HSE06 run on tetragonal ZrAg5Sb (No. 123) finished: near-Fermi-level density of states (DOS, window half-width ≈ 0.2 eV) = 0.517 states/eV per atom
PET-MAD-S 1.6 (machine-learned potential) run on tetragonal CaCo2Si2 (No. 139), -1.2% equibiaxial strain in (001) (remark: without LO-TO splitting) finished: highest Γ-point phonon frequency = 403 1/cm
r2SCAN+SOC run on hexagonal WVTiC3 (No. 174) finished: total magnetic moment per atom = 0.36 Bohr magnetons per atom
r2SCAN run on chalcopyrite ZnGeP2 (No. 122), (110) biaxial strain, ε_∥ = +1%, ε_⊥ = 0 finished: lowest optical-branch frequency at the BZ center (negative for an imaginary mode) = 102.5 1/cm, average high-frequency dielectric constant = 10.69, static refractive index n(0) averaged over directions = 3.269 [measured: unstrained ZnGeP2 (chalcopyrite, I-42d): electronic permittivity 10.07, refractive index 3.09]
PET-MAD-S 1.6 (machine-learned potential) run on tetragonal CsCuI2 (No. 129) finished: atomic volume = 38.4 Å^3/atom
optB88-vdW run on hexagonal HfVSe2Te2 (No. 187), in the unit cell of HfMoSe2Te2 finished: computed energy gap = 0.00 eV
PET-OMat-S (machine-learned potential) run on orthorhombic BeHg2S3 (No. 44) finished: atomic volume = 21.9 Å^3/atom
HSE06 run on TiIrRhPt (Pmmm), +3% uniaxial strain along [100] finished: atomic volume = 14.3 Å^3/atom
HSE06+D3(BJ) run on trigonal ordered W0.75Mo0.25S0.75Se1.25 (No. 156) finished: atomic volume = 18.1 Å^3/atom
LDA run on orthorhombic ordered Sn0.5Ge0.2Si0.3 (No. 44), (100) biaxial strain, ε_∥ = -2.4%, ε_⊥ = 0 finished: near-Fermi-level density of states (DOS, window half-width ≈ 0.2 eV) = 0.123 states/eV per atom, total energy per atom referenced to zero strain = 13.77 meV per atom, mean in-plane stress σ_∥ (positive = tensile) = -3.543 GPa
r2SCAN run on SrNiBr6 (R-3m), on the lattice of RaNiBr6 (remark: without LO-TO splitting) finished: highest Γ-point phonon frequency = 252 1/cm
LDA run on Ag2CdGeCl6 (R3) (remark: doubtful: it includes the strain energy of another functional's geometry) finished: E_form = -0.83 eV atom⁻¹